Calculated properties

Task: estimate the LAK result for AgAu3Mg4Sb4 [P-43m] (remark: doubtful: it includes the strain energy of another functional's geometry).
Answer: mixing energy relative to MgAgSb and MgAuSb in the F-43m structure 2.017 meV/atom